Calculations on electron transport in MgLi2Br4 (Cmmm) with r2SCAN + SOC yield a Seebeck coefficient at 300 K (doping 1e+18 per cm³) of -352 μV/K, a Seebeck coefficient at 300 K (doping 1e+19 per cm³) of -167 μV/K and a Seebeck coefficient at 300 K (doping 1e+20 per cm³) of -47 μV/K.
With r²SCAN, we obtain for Ho(OH)2Cl (P21/m) a band edge's slope at 300 K (valence edge at a fixed lattice) of 0.48 meV/K, a band edge's zero point shift (valence edge at a fixed lattice) of 233 meV and a band edge's shift at 300 K (valence edge at a fixed lattice) of 318 meV.
Calculations on SnGaAgSe4 (I-4) with r2SCAN+rVV10 and r2SCAN yield a largest longitudinal e of 0.19 C/m², a largest longitudinal d of 3.9 pC/N, a largest shear d of 7.0 pC/N, a size of hydrostatic d of 0.0 pC/N, a largest longitudinal g of 41.8 mV m/N and a largest thickness coupling k2 of 0.6 %.
With r²SCAN, we obtain for Sc3GeSe2 (Immm) a phonon energy below which half of the resistivity at 77 K lies of 20 meV.
With PBEsol + SOC, we obtain for AuPt2Mg3 (P4/mmm) a plasma energy (a) of 5.6 eV and a plasma energy (c) of 7.1 eV.
With HSE06, we obtain for Al2ZnTe3Se (P1) an electronic permittivity of 6.81, a refractive index of 2.61, a birefringence of 0.040, a reflectance below the gap of 0.199 and an electronic polarisability of 31.7 Å³ per formula unit.
With r2SCAN + SOC, we obtain for holes in Sr2Hf3O8 (C2/m) a highest power factor over relaxation time (300 K) of 11 ×10¹⁰ W/(m K² s), a highest power factor over relaxation time (600 K) of 16 ×10¹⁰ W/(m K² s) and a highest power factor over relaxation time (900 K) of 18 ×10¹⁰ W/(m K² s).
With r²SCAN, we obtain for ZrF4 (P-1) a vibrational free energy (50 K) of 56 meV/atom, a vibrational free energy (100 K) of 55 meV/atom, a vibrational free energy (200 K) of 44 meV/atom, a vibrational free energy (298 K) of 26 meV/atom, a vibrational free energy (600 K) of -68 meV/atom and a vibrational free energy (1000 K) of -251 meV/atom.
Calculations on Cu2B2SeS3 (C2) with r²SCAN (remark: signs depend on the cell's orientation) yield an electrons' part of the Pockels coefficient (r12) of -0.29 pm/V, an electrons' part of the Pockels coefficient (r52) of 0.46 pm/V, an electrons' part of the Pockels coefficient (r32) of 0.47 pm/V, an electrons' part of the Pockels coefficient (r63) of 0.48 pm/V, an electrons' part of the Pockels coefficient (r61) of -0.28 pm/V and an electrons' part of the Pockels coefficient (r43) of 0.49 pm/V.
Calculations on holes in BiSc3(BO3)4 (R32) with HSE06 + SOC yield a Seebeck coefficient at 600 K (doping 1e+18 per cm³) of 751 μV/K, a Seebeck coefficient at 600 K (doping 1e+19 per cm³) of 553 μV/K, a Seebeck coefficient at 600 K (doping 1e+20 per cm³) of 355 μV/K and a Seebeck coefficient at 600 K (doping 1e+21 per cm³) of 161 μV/K.
With HSE06 + SOC, we obtain for holes in MgAgYTe3 (P21/m) a Seebeck coefficient at 600 K (doping 1e+18 per cm³) of 539 μV/K, a Seebeck coefficient at 600 K (doping 1e+19 per cm³) of 345 μV/K, a Seebeck coefficient at 600 K (doping 1e+20 per cm³) of 183 μV/K and a Seebeck coefficient at 600 K (doping 1e+21 per cm³) of 76 μV/K.
With HSE06, we obtain for BiSrO2Cl (Cmcm) an electronic permittivity of 3.77, a refractive index of 1.94, a birefringence of 0.157, a reflectance below the gap of 0.102 and an electronic polarisability of 11.5 Å³ per formula unit.
Calculations on Rb3NiO2 (P42/mnm) with r2SCAN+rVV10 (remark: without LO-TO splitting) yield a highest zone-center phonon frequency of 674 cm⁻¹.
Calculations on holes in SnCdNa2 (P63/mmc) with r2SCAN + SOC (remark: The undoped crystal's own electrons and holes change the coefficient by 10 μV/K or more up to 10²⁰ per cm³ at 300 K, up to 10²⁰ at 600 K and up to 10²⁰ at 900 K, and the second set's often at heavier doping and lower temperature too. Those values, of which some even have their sign reversed, hang on the overlap, and on giving electrons and holes the same relaxation time. r2SCAN can close a real gap. HSE06 gives these bands no gap) yield a Seebeck coefficient at 600 K (doping 1e+18 per cm³) of 2 μV/K, a Seebeck coefficient at 600 K (doping 1e+19 per cm³) of 4 μV/K, a Seebeck coefficient at 600 K (doping 1e+20 per cm³) of 23 μV/K and a Seebeck coefficient at 600 K (doping 1e+21 per cm³) of 53 μV/K.
Calculations on TaAlBa2O6 (R-3m) (at 600 kelvin) with r²SCAN yield a median free path (heat carriers) of 17 nm, a median speed (heat carriers) of 2.7 km/s and a median lifetime (heat carriers) of 6.0 ps.
Calculations on holes in AlBeNa3Si2O8 (P21212) with HSE06 + SOC yield a Seebeck coefficient at 900 K (doping 1e+18 per cm³) of 830 μV/K, a Seebeck coefficient at 900 K (doping 1e+19 per cm³) of 631 μV/K, a Seebeck coefficient at 900 K (doping 1e+20 per cm³) of 432 μV/K and a Seebeck coefficient at 900 K (doping 1e+21 per cm³) of 230 μV/K.
Calculations on ordered Ba0.8Ca0.2Se (R-3m) (at 600 kelvin) with r2SCAN+rVV10 yield a lattice thermal conductivity within one 100 nm grain (a) of 1.6 W/(m K), a lattice thermal conductivity within one 100 nm grain (b) of 1.6 W/(m K) and a lattice thermal conductivity within one 100 nm grain (c) of 1.3 W/(m K).
With r²SCAN, we obtain for MnSc2S4 (Fd-3m) (at 600 K) a cubic forces at classical thermal displacements percent of harmonic of 27, a four phonon percent of heat carrying phonons scattering of 11 and a tunnelling percent of conductivity of 9.
Calculations on cubic Ca3PCl3 (at 600 kelvin) with r2SCAN+rVV10 yield a median free path (heat carriers) of 3.6 nm, a median speed (heat carriers) of 3.0 km/s and a median lifetime (heat carriers) of 1.4 ps.
With HSE06 + SOC, we obtain for electron transport in CaRb2H4 (I4/mmm) a Seebeck coefficient at 300 K (doping 1e+18 per cm³) of -605 μV/K, a Seebeck coefficient at 300 K (doping 1e+19 per cm³) of -407 μV/K, a Seebeck coefficient at 300 K (doping 1e+20 per cm³) of -209 μV/K and a Seebeck coefficient at 300 K (doping 1e+21 per cm³) of -44 μV/K.
With r²SCAN, we obtain for Cu2Y2O5 (Pna21) a rms displacement at 298 K (O, a) of 0.077 Å, a rms displacement at 298 K (O, b) of 0.088 Å and a rms displacement at 298 K (O, c) of 0.078 Å.
With r2SCAN+rVV10, we obtain for Bi4Sc5Se (I4/mmm) a formation energy of -1.02 eV per atom.
With r2SCAN+rVV10, we obtain for Sb2Te2S (R-3m) a rms displacement along one axis at 0 K (Sb) of 0.044 Å, a rms displacement along one axis at 0 K (Te) of 0.041 Å and a rms displacement along one axis at 0 K (S) of 0.064 Å.
With r²SCAN, we obtain for A15 Nb3Te a rms displacement along one axis at 298 K (Nb) of 0.060 Å and a rms displacement along one axis at 298 K (Te) of 0.063 Å.
With PBEsol + SOC, we obtain for Pt2PdCa2 (Immm) a superconducting temperature at other mu star (0.10) of 0.00 K and a superconducting temperature at other mu star (0.16) of 0.00 K.
Calculations on electron transport in CdHg2Te3 (Cc) with r2SCAN + SOC (remark: The undoped crystal's own electrons and holes change the coefficient by 10 μV/K or more up to 10¹⁸ per cm³ at 300 K, up to 10¹⁸ at 600 K and up to 10¹⁹ at 900 K, and the second set's often at heavier doping and lower temperature too. Those values hang on the gap, and on giving electrons and holes the same relaxation time. r2SCAN can close a real gap. HSE06 gives these bands a gap of 0.18 eV) yield a Seebeck coefficient at 300 K (doping 1e+18 per cm³) of -81 μV/K and a Seebeck coefficient at 300 K (doping 1e+19 per cm³) of -41 μV/K.
Calculations on Mo3CsS3 (P63/m) with r2SCAN + SOC (remark: The undoped crystal's own electrons and holes change the coefficient by 10 μV/K or more up to 10²⁰ per cm³ at 300 K, up to 10²⁰ at 600 K and up to 10²⁰ at 900 K, and the second set's often at heavier doping and lower temperature too. Those values, of which some even have their sign reversed, hang on the gap, and on giving electrons and holes the same relaxation time. r2SCAN usually makes a gap too narrow. HSE06 gives these bands a gap of 0.02 eV) yield a undoped Seebeck coefficient with scattering by density of states (300 K) of -2 μV/K, a undoped Seebeck coefficient with scattering by density of states (600 K) of -4 μV/K and a undoped Seebeck coefficient with scattering by density of states (900 K) of -2 μV/K.
With r²SCAN, we obtain for SrHfSi3O9 (P-6c2) a static dielectric constant of 8.3.
Calculations on L12 InAg3 (at 300 kelvin) with r²SCAN yield a cubic forces at classical thermal displacements percent of harmonic of 25, a four phonon percent of heat carrying phonons scattering of 20 and a tunnelling percent of conductivity of 10.
With r2SCAN + SOC, we obtain for In2ZnGeN4 (I-42m) (remark: The undoped crystal's own electrons and holes change the coefficient by 10 μV/K or more up to 10¹⁹ per cm³ at 900 K, and the second set's often at heavier doping and lower temperature too. Those values hang on the gap, and on giving electrons and holes the same relaxation time. r2SCAN usually makes a gap too narrow. HSE06 gives these bands a gap of 1.54 eV) a undoped conductivity over relaxation time (600 K) of 0.0041 ×10¹⁸ per Ω m s and a undoped conductivity over relaxation time (900 K) of 0.096 ×10¹⁸ per Ω m s.
Calculations on CaBaP4O12 (P21/c) (at 300 kelvin) with r²SCAN yield a frequency below which heat is carried (50%) of 42 cm-1 and a frequency below which heat is carried (90%) of 415 cm-1.
Calculations on Zn2SiO4-III (Pnma) with r²SCAN yield a highest polar longitudinal frequency of 1031 cm-1.